formula, symmetry, system, experiment, theory, remark, result
SnTiSi, No. 43, -, -, DFT-r2SCAN, -, density 6.17 g/cm^3; formation energy with respect to competing phases 303 meV per atom; cohesive energy 4.43 eV per atom; electronic DOS g(EF) 0.35 per eV per atom
TiPb2O4, No. 36, no spin, -, r2SCAN+U+rVV10, -, calculated smallest valence-to-conduction band separation at the same k-point 2.59 eV
InSe, No. 15, -, InSe (phase not stated): density 5.55 g/cm³, r2SCAN+rVV10, -, density 5.47 g/cm^3; cohesive energy 3.20 eV per atom
AlGaNi (211) surface, No. 216, no spin, -, DFT-r2SCAN, -, surface energy σ 1.45 J m-2
VSb2Te4, No. 166, -, -, r2SCAN+rVV10, the magnetic order is undecided, net spin moment 0.43 μ_B/atom
Be6SiC4, R3m, -, -, DFT-HSE06, -, calculated Eg 1.05 eV
TaZr8N9, No. 139, -, -, DFT-r2SCAN, -, net spin moment 0.00 μ_B/atom
TaCrO4F3, No. 9, -, -, DFT-HSE06, -, calculated Eg 4.01 eV
Mg2BaSbAs, No. 62, -, -, HSE06+D3, -, volume 27.0 Å^3/atom
As4Te2S4, No. 141, -, -, r2SCAN+rVV10, -, E_f 0.04 eV per atom
YBaGe2, No. 63, -, -, DFT-r2SCAN, the magnetic order is undecided, largest atom-resolved magnetic moment 0.11 μ_B; saturation magnetization 0.03 T; magnitude of the spin polarisation P at the Fermi energy 7 %
Cu3SF, P21/m, -, -, r2SCAN+rVV10, -, net spin moment 0.00 μ_B/atom